Computed values

Crystal, Space group, Case, Method, Remark, Result
CaAsN, P21/m, -, PBEsol+D3(BJ), -, calculated gap between the highest occupied and lowest unoccupied levels 0.000 eV
stannite Cu2ZnGeS4, -, "vanadium incorporated on the copper sublattice, 1/10 substitution", PBEsol, "doubtful: the moment doesn't fit the electron count, so bands are partly filled on this k-mesh", calculated gap between the highest occupied and lowest unoccupied levels 0.000 eV
Cd2 O1 Se1, Pnma, "tellurium incorporated on the selenium sublattice (TeSe), doped with 25% tellurium", HSE06, -, calculated gap between the highest occupied and lowest unoccupied levels 0.000 eV
As3 Nb4 P3 Ta2, C2, "neutral antisite phosphorus on the arsenic sublattice (PAs) (next to 4 Nb and 2 Ta), supercell of 36 atoms", HSE06, -, calculated gap between the highest occupied and lowest unoccupied levels 0.000 eV
As1 Ga6 In1 Sb6, P1, -, r2SCAN+D3(BJ), -, calculated gap between the highest occupied and lowest unoccupied levels 0.000 eV
Pt1 Si1 Ti1, Pnma, -, HSE06, -, calculated gap between the highest occupied and lowest unoccupied levels 0.000 eV
H4CoO2Br2, C2/m, "neutral Co-on-Br antisite, 27-atom cell", HSE12s, -, calculated gap between the highest occupied and lowest unoccupied levels 2.675 eV; total magnetization of the cell 11 μB; largest local spin magnetic moment μ_spin 2.686 μB
Al1 As2 In3 Sb2, P1, "neutral arsenic monovacancy (VAs) (next to 2 Al and 2 In), supercell of 32 atoms", TM, -, calculated gap between the highest occupied and lowest unoccupied levels 0.000 eV
Au1 K1 P1 Rb1, Amm2, "germanium incorporated on the phosphorus sublattice (GeP) (6-fold site), 1/8 substitution", PBEsol, -, calculated gap between the highest occupied and lowest unoccupied levels 0.180 eV
Pb2 Se1 Te1, I41/amd, "neutral antisite selenium on the lead sublattice (SePb), supercell of 32 atoms", optB86b-vdW, "doubtful: the moment doesn't fit the electron count, so bands are partly filled on this k-mesh", calculated gap between the highest occupied and lowest unoccupied levels 0.000 eV
Au1 Ba4 Sr1, P21/m, "palladium incorporated on the gold sublattice (PdAu), 1/4 substitution", LDA, -, calculated gap between the highest occupied and lowest unoccupied levels 0.000 eV
tetragonal Pb3O4, -, "thallium incorporated on the lead sublattice (TlPb) (3-fold site), 1/12 substitution", r²SCAN, -, calculated gap between the highest occupied and lowest unoccupied levels 0.393 eV
PdSe2, Pbca, "Ru substituting for Pd, 1 in 8", HSE06, -, calculated gap between the highest occupied and lowest unoccupied levels 0.000 eV
hexagonal WSi2, P6222, "magnesium incorporated on the tungsten sublattice (MgW), 1/9 substitution", optPBE-vdW, -, calculated gap between the highest occupied and lowest unoccupied levels 0.000 eV
Au1 Br6 Cs2 Mn1, I4/mmm, "neutral antisite gold on the cesium sublattice (AuCs), supercell of 30 atoms", PBE0, -, calculated gap between the highest occupied and lowest unoccupied levels 1.309 eV; total magnetization of the cell 12 μB; largest local spin magnetic moment μ_spin 4.121 μB
β-PbO2, -, "copper incorporated on the lead sublattice (CuPb), 1/8 substitution", HSE06, -, calculated gap between the highest occupied and lowest unoccupied levels 0.000 eV